Calculated properties

IrV2O6 [P42/mnm] was studied in r2SCAN, where its density ρ equals 7.18 g/cm^3, its E_hull (compound itself excluded from the hull) equals 31 meV atom⁻¹, its cohesive energy of the solid equals 5.78 eV atom⁻¹ and its DOS at the Fermi level equals 0.11 per eV per atom.
ReP [P-6m2] was studied in r²SCAN+rVV10, where its density ρ equals 12.81 g/cm^3, its cohesive energy of the solid equals 5.93 eV atom⁻¹ and its DOS at the Fermi level equals 0.507 per eV per atom. In the lab, ReP (phase not stated) shows a density of 12 g/cm³.
GaCrMoTe4 [P3m1] was studied in r²SCAN+rVV10, where its density ρ equals 6.29 g/cm^3, its E_hull (compound itself excluded from the hull) equals 165 meV atom⁻¹, its cohesive energy of the solid equals 3.48 eV atom⁻¹ and its DOS at the Fermi level equals 0.40 per eV per atom.
Within r2SCAN, Ba2RuO6 [P-1] is found to have a density ρ of 5.27 g/cm^3, an E_hull (compound itself excluded from the hull) of 13 meV atom⁻¹ and a cohesive energy of the solid of 4.97 eV atom⁻¹.